DFT results

Formula, Method, Remark, Result
Pm3̄m iron rhodium (100) on an I4/mmm Ca₄P₂O(001) substrate, r²SCAN+rVV10, this method failed a lab check: work of separation, W_sep 1.90 J/m^2
P3̄m1 titanium ditelluride (0001)/F4̄3m gallium nitride (111)A Schottky contact, r²SCAN+rVV10 with HSE06 band edges, this method failed a lab check: a barrier's change between two metals on one substrate, electron barrier height 0.161 eV; hole barrier height 2.84 eV